First-principles data

interstitial O in amorphous In-Zn-O with an In/Zn atomic ratio of 1/2, site hosting a peroxo group at defect charge 0, one O bound to two In (2.23, 2.32 Å) and the other to three In (2.19, 2.29, 2.41 Å)
functional: DD-PBE0
remark: a learned potential made the glass; not checked against measurements, and a related check on crystals missed; one site in one model
(0/-2) charge transition level below the CBM: 1.02 eV
(0/-2) charge transition level above the VBM: 1.90 eV

(O$_{2}$)_i in amorphous In–Ga–Zn–O (In:Ga:Zn = 2:1:3), mean over near-void sites
functional: DD-PBE0
remark: a learned potential made the glass; not checked against measurements, and a related check on crystals missed
(0/-2) charge transition level below the CBM: 1.03 eV
(0/-1) charge transition level below the CBM: 1.11 eV
(-1/-2) charge transition level below the CBM: 0.96 eV

interstitial O in amorphous Ga-Zn-O with an Ga/Zn atomic ratio of 2/1, at a site where it rests at charge 0 as a peroxide ion, with O bonded to Zn at 1.94 Å, Ga at 2.20 Å, and O bonded to Ga at 1.90 Å, Zn at 2.00 Å
functional: HISS
remark: a learned potential made the glass; not checked against measurements, and a related check on crystals missed; a single hole may be bound too weakly; one site in one model
(0/-1) charge transition level below the CBM: 1.18 eV
(-1/-2) charge transition level below the CBM: 2.04 eV
(0/-1) charge transition level above the VBM: 3.05 eV
(-1/-2) charge transition level above the VBM: 2.19 eV

interstitial O in amorphous Ga-Zn-O with an Ga/Zn atomic ratio of 1/2, at a site where it rests at charge 0 as a peroxide ion, with O bonded to Zn at 1.97 Å, Zn at 2.04 Å, Zn at 2.20 Å, and O bonded to Zn at 2.01 Å, Ga at 2.20 Å, Zn at 2.50 Å
functional: r2SCAN
remark: a learned potential made the glass; not checked against measurements, and a related check on crystals missed; the RPA puts such levels lower in energy; one site in one model; includes a lasting rearrangement of the glass
(0/-2) charge transition level below the CBM: 0.73 eV

substitutional Cl at the O site in a-InGaZnO with In:Ga:Zn = 1:3:6, site average
functional: HISS
remark: a learned potential made the glass; not checked against measurements; some of its traps are shallow in r2SCAN, and may ionise in a larger cell
(+1/-1) charge transition level below the CBM: -0.13 eV

interstitial O in amorphous InGaZnO4 (cooled at 270 K/ps), mean over sites
functional: HSE06 (relaxed in HSE06)
remark: a learned potential made the glass; not checked against measurements, and a related check on crystals missed
(0/-1) charge transition level below the CBM: 0.80 eV
(-1/-2) charge transition level below the CBM: 1.35 eV
(0/-2) charge transition level above the VBM: 1.46 eV
(0/-1) charge transition level above the VBM: 1.73 eV
(-1/-2) charge transition level above the VBM: 1.19 eV

substitutional N at the O site in a-InGaZnO with In:Ga:Zn = 5:1:3, O site originally coordinated by two Zn at 1.91 and 1.99 Å and one In at 2.25 Å
functional: DD-PBE0
remark: a learned potential made the glass; not checked against measurements, and a related check on crystals missed; a single hole may be bound too weakly; one site in one model
(+1/0) charge transition level below the CBM: 0.46 eV
(0/-1) charge transition level below the CBM: 0.96 eV
(+1/0) charge transition level above the VBM: 2.18 eV
(0/-1) charge transition level above the VBM: 1.68 eV

interstitial O in amorphous In-Zn oxide (In:Zn = 5:1), at a site where it rests at charge 0 as a peroxide ion, with O bonded to In at 2.19 Å, In at 2.26 Å, In at 2.37 Å, and O bonded to In at 2.18 Å, Zn at 2.20 Å, In at 2.23 Å
functional: HISS
remark: a learned potential made the glass; not checked against measurements, and a related check on crystals missed; one site in one model
(0/-2) charge transition level below the CBM: 0.91 eV
(0/-2) charge transition level above the VBM: 1.91 eV

interstitial H in amorphous In-Ga-Zn oxide (In:Ga:Zn = 4:1:1), 174-atom sample no. 4
functional: HISS
remark: a learned potential made the glass; not checked against measurements
(+1/-1) CTL below the CBM (minimum-energy site for each charge, hydridic H only at -1): -0.77 eV
energy separation E$_{C}$ − E$_{T}$ for the +1/-1 transition between the lowest-energy sites of the two charge states: -0.59 eV

peroxide O-O bond arising from self-trapping of holes (net charge +2) in amorphous In-Ga-Zn-O with [In]:[Ga]:[Zn] = 3:1:1, location: within a few Å of O (VBM site), original bonds: Zn 1.93 Å, In 2.15 Å, In 2.22 Å, In 2.26 Å
functional: r2SCAN
remark: a learned potential made the glass; not checked against measurements, and a related check on crystals missed; one site in one model; the holes would rather be in the valence band
(+2/0) charge transition level below the CBM: 1.26 eV
(+2/0) charge transition level above the VBM: -0.02 eV

N-doped amorphous In-Zn-O (one N_O, In:Zn = 2:1), at an O site originally bonded to Zn at 1.87 Å, In at 2.04 Å, Zn at 2.05 Å
functional: HSE06 (relaxed in HSE06)
remark: a learned potential made the glass; not checked against measurements, and a related check on crystals missed; one site in one model
(+1/0) charge transition level below the CBM: 0.28 eV
(0/-1) charge transition level below the CBM: 0.12 eV
(+1/-1) charge transition level above the VBM: 1.71 eV
(+1/0) charge transition level above the VBM: 1.63 eV
(0/-1) charge transition level above the VBM: 1.79 eV

a-In-Ga-Zn-O (In:Ga:Zn = 2:1:1) containing an O_i defect, site hosting a peroxo group at defect charge 0, one O bound to two In (2.25, 2.34 Å) and the other to three In (2.23, 2.29, 2.30 Å)
functional: r2SCAN
remark: a learned potential made the glass; not checked against measurements, and a related check on crystals missed; a single hole may be bound too weakly; one site in one model; a lower form of another sort isn't counted
(0/-1) charge transition level below the CBM: 0.26 eV
(-1/-2) charge transition level below the CBM: 0.85 eV
(0/-1) charge transition level above the VBM: 0.78 eV
(-1/-2) charge transition level above the VBM: 0.19 eV

substitutional Cl at the O site in a-InGaZnO with In:Ga:Zn = 1:3:2, site average
functional: DD-PBE0
remark: a learned potential made the glass; not checked against measurements; some of its traps are shallow in r2SCAN, and may ionise in a larger cell
(+1/-1) charge transition level below the CBM: 0.26 eV

F-doped amorphous Ga-Zn-O (one F_O, Ga:Zn = 1:5), at an O position whose bonds to Zn were 1.96, 2.00, 2.02 and 2.03 Å long before the defect was created
functional: HSE06 (relaxed in HSE06)
remark: a learned potential made the glass; not checked against measurements; one site in one model; the ion has left its site, so it's more like an interstitial near a neutral vacancy
(+1/-1) charge transition level below the CBM: -0.51 eV

interstitial H in amorphous In-Ga-Zn oxide (In:Ga:Zn = 1:1:4), mean over samples
functional: HSE06
remark: a learned potential made the glass; not checked against measurements; the RPA puts such levels lower in energy
(+1/-1) CTL below the CBM (minimum-energy site for each charge, hydridic H only at -1): -0.79 eV

substitutional Cl at the O site in a-InGaZnO with In:Ga:Zn = 1:1:2, O site originally coordinated by three Zn (1.93, 2.01, 2.11 Å) and one In (2.08 Å)
functional: HSE06
remark: a learned potential made the glass; not checked against measurements; one site in one model; the ion has left its site, so it's more like an interstitial near a neutral vacancy
(+1/-1) charge transition level below the CBM: -0.30 eV